Calculated properties

DFT (PBEsol) run on Si(001)-(2×1) surface terminated with hydrogen except at the reaction site, band of the bend of SiH bonded to Ge and two Si (2 modes per cell) at the reacting site after the step SiH4(g) → SiH3* + H* (at the two atoms of one dimer (bare Si and bare Ge)), cell area 2.4 nm² (remark: the product may have lower forms) finished: harmonic wavenumber (intensity-weighted mean) = 585 cm-1
rev-vdW-DF2 run on α-cristobalite SiO2(101) with a single-silanol density of 4.9 nm⁻², band of the bend of OH bonded to Si (mixed with the Si-O stretch of OH bonded to Si; the higher in wavenumber of 2 such; one mode per cell) at the reacting site after the step O-H* + SiH2I2 → O-SiH2I* + HI, cell area 1.6 nm² (remark: such values missed their lab check in r2SCAN+rVV10; the product may have lower forms) finished: harmonic wavenumber = 884 cm-1